First-principles data

## Ga4Al2P5As (Cm)
DFT-PBEsol results
cell parameter a: 14.39 Å
lattice parameter b: 3.868 Å
c-axis length: 9.241 Å
conventional unit cell angle β: 105.9 deg

## Mo2GaC MAX phase, Sn_Ga, with 25% tin and +1.2% equibiaxial strain parallel to (0001) in the ordered crystal's frame
DFT-PBEsol results
density of states within about 0.4 eV of the Fermi energy: 0.599 states/eV per atom